DFT results

r2SCAN+rVV10 gives a free-standing (001) film of 6 cation layers cut from polar orthorhombic (Pca21) ZrO2 (polar axis c, with 4 H2O taken up on each face per 27 Å² cell, faces named by its polarization as cut) (remark: this method missed its lab check; the film left that phase as it relaxed, and what it became depends on the search; rough, as the bare film leaves this phase) a binding energy per adsorbed H2O relative to the pristine film (negative for favorable binding) of -1.223 eV.

LDA on r2SCAN+rVV10 geometries gives a freestanding (001)-oriented Hf0.5Zr0.5O2 thin film 8 cation layers thick, cut from the ferroelectric orthorhombic Pca2_1 phase ((1×2) slab polarized along c, alternating planes of hafnium and zirconium, 1 O²⁻ per 53 Å² cell taken from the negative face and placed on the positive face) (remark: not checked against measurements; rough, as the bare film leaves this phase) an energy change relative to the bare film per pair of surface charges added (negative = favorable) of 0.822 eV.

r2SCAN+rVV10 predicts that an unsupported 6-cation-layer HfO2 (110) slab cleaved from the tetragonal P42/nmc phase (1 adsorbed HCl per face per 26 Å² surface unit cell, indices based on a 3.6 × 3.6 × 5.2 Å unit cell) (remark: not checked against measurements; the film left that phase as it relaxed, and what it became depends on the search; the bare film was held to its symmetry) has a binding energy per adsorbed HCl relative to the pristine film (negative for favorable binding) of -3.189 eV.